DFT results

At the PBE+D3(BJ) level, WMoSe2S2 in P-6m2 (2 + 2 superlattice) (remark: doubtful) shows a static permittivity of 14.

According to vdW-DF, tetragonal ordered Cd₀.₂₅Mg₀.₂₅Zn₀.₅S in P4̄2m has a mean electron mass of 0.19 electron masses.

At the CHGNet 0.3.0+D3(BJ) (machine-learned potential) level, a sheet of MoSTe (two layers, parallel, Te over S) shows a binding energy of the two layers of 0.524 J/m².

According to AM05, Cd2ZnHgS2Se2 in R3m (1 + 1 superlattice) has an energy of formation of -0.5 eV per atom.

At the LDA level, a sheet of C (two layers, parallel, C over C) shows a binding energy of the two layers of 0.087 J/m².

At the rSCAN level, an atomically thin sheet of VSSe (remark: doubtful) shows a computed band gap of 0.0 eV.

According to rev-vdW-DF2, an atomically thin sheet of NiSO (two layers, turned 180°, O over O) (remark: doubtful) has a work function of 5.4 eV.

At the LDA level, PtNiSi in F-43m shows an energy of formation of -0.6 eV per atom.

According to PET-OMat-S (machine-learned potential), trigonal FeNiSeTe in P3m1 (1 + 1 superlattice) has a shear modulus (Hill average) of 13.02 GPa, a Young's modulus (Hill average) of 36.83 GPa and a highest zone-centre vibration of the computed cell of 161.4 cm⁻¹.

According to PW91, hexagonal WSiC₂ in P6₃mc has a density of states within about 0.4 eV of the Fermi level of 0.404 states/eV per atom.

According to PET-MAD-S 1.6 (machine-learned potential), AuCuSn2 in Pmma has a volume of 21 Å³ per atom.

According to rSCAN, hexagonal BiTeF in P6₃mc has an energy of formation of -1.2 eV per atom.